Q: What does rev-vdW-DF2 give for cyclo[CH(SiI3)CHCHCHCH] adsorbed on Si-terminated C49-TiSi2(021) (axes a < c < b) (remark: this method missed its lab check on binding energies)?
A: The ΔG of adsorption at 200 °C and a pressure of 10 Pa, harmonic adsorbate model is 0.22 eV, the ΔG of adsorption at 300 °C and a pressure of 10 Pa, harmonic adsorbate model is 0.54 eV and the ΔG of adsorption at 400 °C and a pressure of 10 Pa, harmonic adsorbate model is 0.87 eV.

Q: What does HSE06 on r2SCAN+rVV10 geometries give for HfO2:Zr in the polar orthorhombic phase at 25% cation substitution, the dopants filling adjacent (100) cation planes in turn (stress-free, Hf24Zr8O64 cell, uniform polarization reversal with the polar and spacer layers swapping roles) (remark: another path to the same state is lower)?
A: The calculated bandgap energy (at the transition state) is 6.37 eV.

Task: estimate the r2SCAN+rVV10 in VASP result for NF3 adsorbed on β-Si3N4(0001) with 6.0 OH and 6.0 NH per nm² (coverage 0.67 per nm², intact) (remark: not checked against measurements; the surface is metastable, as it has a lower form).
Answer: binding energy to the surface (negative if bound) -0.31 eV

Q: What does DFT-HSE06 give for a Re_Ga center in ZnGaInO4 (P2/m, #10) (with its cations ordered, in its lowest form at each charge) (remark: the supercell may bias an open shell's anisotropy; not checked against measurements)?
A: The lowest principal elastic dipole moment at charge +2 and E_F = E_v (positive sign: defect expands the lattice) is 5.3 eV, the elastic dipole P_mid (intermediate eigenvalue, positive for outward expansion of the crystal), charge +2, E_F = VBM is 8.6 eV and the maximum eigenvalue of the elastic dipole tensor P_ij for q = +2 and E_F = E_VBM (positive = expansive) is 16.3 eV.

Q: What does ωB97M-V//r2SCAN+rVV10 give for the reaction SiH4(g) + H* → SiH3* + H2(g) (exchange with a surface group; the molecule's Si atom gives one of its own H atoms to the leaving group, and takes the surface's) at a surface Si atom on hydrogen-terminated Si(001)-2×1 surface, in-plane strain −1.5% (positive = tensile) (2.29 nm² cell) (remark: not checked against measurements)?
A: The E_ads of the unreacted molecule (negative = bound) is -0.25 eV, the reaction energy ΔE, separated reactants → separated products is -0.09 eV, the reaction energy from separated reactants to adsorbed products, before desorption is -0.14 eV and the ΔE_des of the gaseous product is 0.05 eV.

Q: What does r2SCAN on r2SCAN+rVV10 geometries give for a surface Rh atom (bonded to 9 Rh, and to Si of the adsorbate; 0.1 Å above the adsorbate-free surface's top heavy atom; one of 3 alike) beside reacted SiCl2 (split into ClSi (on Rh) and Cl (on Rh)) on pristine Rh(111) (coverage 1.01 per nm²) (remark: other products may be lower)?
A: The atoms-in-molecules (AIM) charge on Rh in the ground state is -0.35 e, the final-state Bader charge of Rh, including the core-hole charge is -0.40 e and the peak-to-peak variation of the initial-state rhodium 3d5/2 shift among like atoms is 0.10 eV.

Q: What does HSE06 on r2SCAN+rVV10 geometries give for La-substituted Pbca Hf0.5Zr0.5O2 (antipolar orthorhombic), La/(all cations) = 6.25%, compensating O vacancy site fraction = 1.56% (clamped to the polar phase's (001) plane at -2% biaxial strain, in its own lowest orientation, one quasi-random Hf15Zr15La2O63 cell) (remark: not checked against measurements)?
A: The top of the occupied states relative to that of the polar orthorhombic Pca2_1 film, anion-aligned is -0.07 eV and the CBM position referenced to the CBM of the polar Pca21 film, using anion alignment is -0.05 eV.

Task: estimate the B2GP-PLYP-D3(BJ)//ωB97X-D3(BJ) result for the gas-phase dissociative electron attachment e⁻ + Mo(CO)4(OH2) → Mo(CO)3(OH2)⁻ + CO (remark: not checked against measurements).
Answer: minimum energy thermochemically required for the reaction at 0 K 0.63 eV